DFT results

Ti₂ZnAl₃ (space group P6₃/mmc) | r2SCAN meta-GGA | density 4.335 g/cm³ | mean distance to the nearest neighbour 2.641 Å | lattice constant a 5.144 Å | lattice constant c 8.093 Å | mean distance from the Ti site to its 16 nearest neighbours 3.010 Å
NbMo3S2Se6 (space group P3m1) | DFT-LDA | formation energy -0.83 eV per atom
Au₅In (space group P4/mmm) | r2SCAN meta-GGA | formation energy -0.07 eV per atom
FeCo₄Ni (space group P3m1) | DFT (PBEsol) | transverse speed of sound in a polycrystal 3.083 km/s | elastic Debye temperature 469.9 K
Ca4MgTe2S3 (space group Imm2) | DFT-LDA | hole mass (harmonic mean over directions) 0.363 m_e
silicon carbide (space group P6̄m2), under uniaxial strain of +0.5% in the [112̄0] direction | ωB97X | calculated band gap 7.15 eV; vs measured: unstrained SiC (4H, P63mc): band gap 3.26 eV (indirect)
RbMgTeI (space group P3m1) | PET-OMAD-S (machine-learned potential) | volume 39.2 Å³ per atom
ScHfN₂ (space group P4/mmm) | HSE06 hybrid DFT (remark: doubtful: it includes the strain energy of another functional's geometry) | formation energy -2.00 eV per atom
Pd4Au4Ge (space group I4/mmm) | HSE06 hybrid DFT | volume 16.3 Å³ per atom
SrInAlTe₄ (space group P4/nbm) | r²SCANh+SOC | volume 35.6 Å³ per atom
LiNbPtHg (space group F4̄3m) | PET-OMat-S (machine-learned potential) | formation energy -0.24 eV per atom
NaAg₃HfS₄ (space group P4̄3m), strained +1.12% in shear between [001] and [110] | DFT (PBEsol) | lowest optical phonon at the zone centre (negative if imaginary) 42.29 cm⁻¹ | mean electronic relative permittivity 5.264 | long-wavelength refractive index (mean over directions) 2.294